Computed values

Calculations on a free-standing (211) film of 5 cation layers cut from antipolar orthorhombic (Pbca) Hf0.5Zr0.5O2 (indexed on a 10.0 × 5.2 × 5.1 Å cell, Hf and Zr in alternate planes, with 3 HF taken up on each face per 90 Å² cell) with one-shot HSE06 on r2SCAN+rVV10 orbitals and geometries (remark: not checked against measurements; sensitive to the arrangement of H) yield an IP − IP_bare (each from the bulk valence band edge and averaged over both faces) of 0.08 eV.

Calculations on B bound to the Au vacancy in AuAl2 in Fm-3m (B next to 8 Al, including the vacancy's formation, B taken from α-rhombohedral B, removed Au referred to the pure element) with r2SCAN+rVV10 on rescaled r2SCAN geometries (remark: not checked against measurements) yield a dissolution energy neglecting zero-point vibrations of 1.95 eV.

With r2SCAN+rVV10//rev-vdW-DF2, we obtain for the reaction SiH3N(CH3)2* → N(CH3)2* + SiH3* on Ni/Si-terminated NiSi(111) precovered with 1.9 (EtCp) per nm² (1.54 nm² cell) (remark: the same calculation in rev-vdW-DF2 missed its lab check on clean surfaces' barriers; any barrier to entering the layer is left out) an E_TS relative to the gas-phase reactant of -0.61 eV.

With DD-PBE0 on HSE06 geometries, we obtain for substitutional tantalum (Ta(Ge)) in Ge (at the measured lattice, charge -1, spin 1, about Td symmetry, nucleus: Ge with 4 Ge at 2.44 to 2.45 Å, 6.19 Å from the atom with the most spin, mean of 12 alike) a site spin magnetisation (Voronoi-cell integration) of 0.005 electrons.

Calculations on Mg substituting for W at the (211) twin boundary in C11b WSi2 (most stable site, one solute atom per 0.85 nm²) with r2SCAN yield a r_min(Mg–Si) measured from the solute of 2.57 Å, a r_min(Mg–W) measured from the solute of 2.94 Å, a Bader charge of the Mg solute of 1.62 e and a V_Vor(Mg solute) of 16.1 Å3.

Calculations on RuCp2 adsorbed on bare Nb(110) (coverage 0.81 per nm², intact) with rev-vdW-DF2 (remark: partly dissociated, with a bond stretched by over 18%) yield a shortest adsorbate–surface Ru–Nb distance of 2.62 Å.

With PBEsol, we obtain for the band of the C-C stretch of CH3 bonded to C (the 3rd highest in wavenumber of 3 such; 2 modes per cell) at the reacting site after the step O-H* + Mo(NtBu)2(NMe2)2 → O-Mo(NtBu)2(NMe2)* + HNMe2 on Q³ α-cristobalite SiO2(101) surface (4.9 SiOH nm⁻²) (1.6 nm² cell) (remark: such values missed their lab check in r2SCAN+rVV10; the product may have lower forms) an intensity-weighted average harmonic wavenumber of 803 cm^-1.

With harmonic transition-state theory on rev-vdW-DF2, we obtain for Al(CH3)3Cl(a) → Al(CH3)2Cl(a) + CH3(a) on the nickel (111) surface (remark: this method missed its lab check on barriers; a bond is so stretched that an adsorbate may be little more than its pieces; only an estimate, as no saddle converged) a log10 k_fwd (s⁻¹) at 200 °C of 12.2, a log10 k_fwd (s⁻¹) at 300 °C of 12.2 and a log10 k_fwd (s⁻¹) at 400 °C of 12.2.

Calculations on Ga on Si's site next to O on C's site in 4H-SiC in P63mc (in its lowest form at each charge) with r2SCAN (remark: not checked against measurements) yield a lowest principal elastic dipole moment at charge +1 and E_F = E_v (positive sign: defect expands the lattice) of 1.1 eV, a middle eigenvalue of the elastic dipole tensor, charge state +1, E_F at the valence band maximum (positive for lattice expansion) of 4.5 eV and a P_1 in the +1 charge state for E_F = E_v (elastic dipole principal values ordered P_1 ≥ P_2 ≥ P_3, positive for dilatation of the crystal) of 4.5 eV.

With r2SCAN+rVV10, we obtain for a ferroelectric Pca2_1 Hf0.5Zr0.5O2(001) film sandwiched between Mo(110) electrodes under short-circuit conditions (8 cation planes thick, ordered alloy, bcc Mo strained to fit the film, abrupt single-domain model, polarization counted from cubic fluorite, with Nb in place of the metal of the electrode's first plane at its top interface, polarized toward the top interface, at the interface that the polarization points toward) (remark: not checked against measurements; the film reconstructed here) an interface distance d from the film's terminal cations to the electrode's first atomic layer of 2.66 Å, a vertical buckling in the electrode's terminating layer at the interface of 0.48 Å, a net charge of the nearer electrode half by Bader partitioning, normalised to interface area of 1.99 e/nm², a mean Bader charge on the outermost oxygen atoms of the film of -1.34 e and a maximum height of the film's O atoms above its outermost cation plane of 1.27 Å.

Calculations on tetragonal P42/nmc HfO2 with La substituting 6.25% of the cation sites and H substituting 3.12% of the anion sites (stress-free, one quasi-random Hf30La2O62H2 cell) with r2SCAN (remark: not checked against measurements; the tetragonal cell is distorted, and is tetragonal only on average) yield a mean high-frequency relative permittivity of 4.74.

Calculations on the product adduct in the gas-phase ligand-exchange reaction of AlF3 with BBr3 to give AlBrF2 and BBr2F (singlet) with ωB97M-V//ωB97X-D3(BJ) (remark: not checked against measurements) yield a H_rel (298 K, separated reactants as zero) of -127.4 kJ mol⁻¹.